DFT results

r²SCAN+D4 predicts that Pt₂Te (space group Cmcm) has a crystallographic density D_x of 13.73 g/cm^3, an E_hull (compound itself excluded from the hull) of 82 meV atom⁻¹ and an electronic density of states at the Fermi level N(E_F) of 0.65 per eV per atom.
r²SCAN+rVV10 gives B3 MgS a shear modulus of 21 GPa and a Young's modulus of 56 GPa.